First-principles data

orthorhombic In3Pd3Pt3Sc2Zr (Imm2) by MS0 → density of states within about 0.4 eV of the Fermi energy 0.467 states/eV per atom
CoPtNi2 (F222) by optB86b-vdW → density of states within about 0.4 eV of the Fermi energy 1.361 states/eV per atom, spin polarisation in the vicinity of the Fermi level -51.42 %, largest on-site spin moment 1.764 μ_B